Computed values

Formula	Case	Functional	Remark	Static permittivity along a	Static permittivity along b	Static permittivity along c
Ruddlesden-Popper form of Sr₃Ti₂O₇	stress-free, space group I4/mmm, the ideal Ruddlesden-Popper cell's axes a ≤ b, single domain at 0 K and fixed strain	r²SCAN+rVV10 with its own Born charges and ε∞	this method missed its lab check	131	131	26.9